{"compound": "amorphous Si69Zr16Al15 oxide", "method": "r2SCAN+rVV10", "remark": "a learned potential made the glass", "harmonic specific heat at 500 K [J/(g K)]": 0.851, "harmonic specific heat at 600 K [J/(g K)]": 0.902}
{"compound": "melt-quenched amorphous germanium-antimony-tellurium (42 at.% Ge, 27 at.% Sb and 31 at.% Te)", "method": "r2SCAN+rVV10", "remark": "a learned potential made the glass", "harmonic specific heat at 500 K [J/(g K)]": 0.239, "harmonic specific heat at 600 K [J/(g K)]": 0.240}
{"compound": "melt-quenched amorphous Si25.8Y9.1O65.2", "method": "r2SCAN+rVV10", "remark": "a learned potential made the glass", "harmonic specific heat at 100 K [J/(g K)]": 0.237, "harmonic specific heat at 150 K [J/(g K)]": 0.364, "harmonic specific heat at 200 K [J/(g K)]": 0.466, "harmonic specific heat at 250 K [J/(g K)]": 0.550, "harmonic specific heat at 300 K [J/(g K)]": 0.618, "harmonic specific heat at 400 K [J/(g K)]": 0.720}
{"compound": "melt-quenched amorphous B27.1Si13.3O44.1N15.5", "method": "r2SCAN+rVV10", "remark": "a learned potential made the glass", "harmonic specific heat at 100 K [J/(g K)]": 0.273, "harmonic specific heat at 150 K [J/(g K)]": 0.429, "harmonic specific heat at 200 K [J/(g K)]": 0.572, "harmonic specific heat at 250 K [J/(g K)]": 0.700, "harmonic specific heat at 300 K [J/(g K)]": 0.813, "harmonic specific heat at 400 K [J/(g K)]": 0.996}
{"compound": "an amorphous solid of 5.0% Ga, 25.0% Ge, 70.0% Se by atoms", "method": "r2SCAN+rVV10", "remark": "a learned potential made the glass", "harmonic specific heat at 500 K [J/(g K)]": 0.317, "harmonic specific heat at 600 K [J/(g K)]": 0.319}
{"compound": "melt-quenched amorphous Ta-doped HfO2 (13 cation % Ta)", "method": "r2SCAN+rVV10", "remark": "a learned potential made the glass", "harmonic specific heat at 100 K [J/(g K)]": 0.116, "harmonic specific heat at 150 K [J/(g K)]": 0.171, "harmonic specific heat at 200 K [J/(g K)]": 0.215, "harmonic specific heat at 250 K [J/(g K)]": 0.248, "harmonic specific heat at 300 K [J/(g K)]": 0.272, "harmonic specific heat at 400 K [J/(g K)]": 0.303}
{"compound": "amorphous C81H19 at 2.482 g/cm³", "method": "r2SCAN+rVV10", "remark": "a learned potential made the glass", "harmonic specific heat at 100 K [J/(g K)]": 0.103, "harmonic specific heat at 150 K [J/(g K)]": 0.241, "harmonic specific heat at 200 K [J/(g K)]": 0.409, "harmonic specific heat at 250 K [J/(g K)]": 0.589, "harmonic specific heat at 300 K [J/(g K)]": 0.769, "harmonic specific heat at 400 K [J/(g K)]": 1.10}
{"compound": "amorphous As29Te71", "method": "r2SCAN+rVV10", "remark": "a learned potential made the glass", "harmonic specific heat at 100 K [J/(g K)]": 0.179, "harmonic specific heat at 150 K [J/(g K)]": 0.200, "harmonic specific heat at 200 K [J/(g K)]": 0.209, "harmonic specific heat at 250 K [J/(g K)]": 0.213, "harmonic specific heat at 300 K [J/(g K)]": 0.216, "harmonic specific heat at 400 K [J/(g K)]": 0.218}